Calculated properties

Q: What does r2SCAN+rVV10 give for MoCl5 adsorbed on a full inhibitor layer of acetylacetone (enol) (bound by Hacac → C5H7O2* + ½ H2; 2.7 per nm²), less one molecule per cell, on bare W(110) (1.48 nm² cell)?
A: The minimum Cl(molecule)–W(surface) distance is 2.45 angstrom, the minimum Mo(molecule)–W(surface) distance is 2.67 angstrom, the z-position of the precursor Mo relative to the top heavy atom of the undisturbed layer is -1.0 angstrom and the sum of the Bader net atomic charges over the adsorbed molecule is -1.83 e.